First-principles data

MACE-MPA-0 (machine-learned potential) run on Ru3Sr2BaO9 (Cmmm) finished: E_form = -1.9 eV per atom
PBE+D3(BJ) run on ordered TiS1.5Se0.5 (P3m1) finished: E_form = -1.3 eV per atom